DFT results

Calculations on the hydrogen-silicon pair (H_{i}–Si_{Hf}) in monoclinic HfO2 (#14) (ground-state configuration in each charge state) with DD-r²SCAN (remark: not checked against measurements) yield a trace of the relaxation volume tensor for q = -1, EF at the VBM of 10.5 Å³, a defect relaxation volume in charge state -1 at EF = E_CBM of 9.2 Å³, a strain derivative of the defect formation energy, dE_f/dε, for biaxial tension in the (001) plane, q = -1, EF at the VBM of -99 meV/% and a strain coefficient of the formation energy for uniaxial stress along [100], tension positive, charge state q = -1, EF = VBM of -119 meV/%.
With HSE, we obtain for an osmium dopant on a magnesium site (Os_{Mg}) in MgO (#225) (ground-state configuration in each charge state) (remark: not checked against measurements) a trace of the relaxation volume tensor for q = +2, EF at the VBM of 5.2 Å³ and a defect relaxation volume in charge state +2 at EF = E_CBM of 25.8 Å³.
Calculations on the nitrogen-fluorine pair (N_{O}–F_{O}) in theta-Al2O3 (ground-state configuration in each charge state) with DD-r²SCAN (remark: not checked against measurements) yield a trace of the relaxation volume tensor for q = -2, EF at the VBM of 9.4 Å³, a defect relaxation volume in charge state -2 at EF = E_CBM of -5.0 Å³, a strain derivative of the defect formation energy, dE_f/dε, for biaxial tension in the (001) plane, q = -2, EF at the VBM of -217 meV/% and a strain coefficient of the formation energy for uniaxial stress along [100], tension positive, charge state q = -2, EF = VBM of -66 meV/%.
With r²SCAN, we obtain for substitutional cobalt (Co_{Ru}) in Ru (#194) (remark: it's magnetic in only some functionals) a relaxation volume in a 216-site supercell of -2.4 Å³, a separation between the defect atom and its nearest Ru neighbour of 2.63 angstrom, a Bader charge of the Co defect atom of 0.19 e and a m_loc(Co defect), sign relative to the total moment of the cell of 1.56 Bohr magnetons.
With GGA-PBEsol, we obtain for a sulfur interstitial (S_{i}) in InGaZnO4 (#10) (ordered-cation model, at the energy minimum of the migration pathway) (remark: a rival form or path lies close; not checked against measurements) a trace of the relaxation volume tensor for q = +2, EF at the VBM of 22.3 Å³ and a defect relaxation volume in charge state +2 at EF = E_CBM of 28.9 Å³.
With RPBE, we obtain for the vacancy-copper pair (V_{Ag}–Cu_{Ag}) in 3C-Ag (minimum-energy geometry along the jump path) (remark: a rival form or path lies close; the same calculation in PBEsol missed its lab check) a relaxation volume ΔV_rel of -10.8 Å³.
With DD-r²SCAN, we obtain for F on C's site next to a vacancy of C in 4H-SiC (P63mc) (in its lowest form at each charge) (remark: not checked against measurements) a trace of the relaxation volume tensor for q = -1, EF at the VBM of 4.1 Å³, a defect relaxation volume in charge state -1 at EF = E_CBM of 3.6 Å³, a strain derivative of the defect formation energy, dE_f/dε, for biaxial tension in the (001) plane, q = -1, EF at the VBM of -76 meV/%, a lowest slope of formation energy vs. tensile strain among defect orientations, uniaxial stress along [100], charge -1, Fermi level at the valence band maximum of -111 meV/% and a max. dE_f/dε over orientations (uniaxial stress ∥ [100], tensile ε > 0, q = -1, EF = E_VBM) of 20 meV/%.
With r²SCAN, we obtain for an aluminum vacancy (V_{Al}) in Al2Ti (#65) (site of multiplicity 4 and symmetry m2m, with the a axis shorter than b) a relaxation volume in a 96-site supercell of -2.7 Å³.
Calculations on the silicon-boron pair (Si_{N}–B_{Si}) in β-Si3N4 (ground-state configuration in each charge state) with r²SCAN (remark: not checked against measurements) yield a trace of the relaxation volume tensor for q = +1, EF at the VBM of 6.6 Å³ and a defect relaxation volume in charge state +1 at EF = E_CBM of 8.9 Å³.
Calculations on a germanium dopant on a silicon site (Ge_{Si}) in TiSi2 (#70) (axes labelled so that c > b > a) with r²SCAN yield a relaxation volume in a 192-site supercell of 2.7 Å³, a separation between the defect atom and its nearest Ti neighbour of 2.56 angstrom and a Bader charge of the Ge defect atom of -0.66 e.
With RPBE, we obtain for an iron dopant on an aluminum site (Fe_{Al}) in B2 NiAl (remark: not checked against measurements) a relaxation volume ΔV_rel of -0.7 Å³, a local moment of the impurity atom of 2.8 Bohr magnetons, a ΔM_tot (defective minus pristine cell) of 3.7 Bohr magnetons, a strain derivative of the formation energy under tensile biaxial strain in the (001) plane of 5 meV/% and a formation energy change per unit tensile strain under [100] uniaxial stress of 1 meV/%.
Calculations on a vacancy of Be in wurtzite BeO (P63mc) (in its lowest form at each charge) with HSE (remark: not checked against measurements) yield a trace of the relaxation volume tensor for q = -1, EF at the VBM of 3.5 Å³, a defect relaxation volume in charge state -1 at EF = E_CBM of -4.5 Å³, a strain derivative of the defect formation energy, dE_f/dε, for biaxial tension in the (001) plane, q = -1, EF at the VBM of -196 meV/% and a strain coefficient of the formation energy for uniaxial stress along [100], tension positive, charge state q = -1, EF = VBM of -74 meV/%.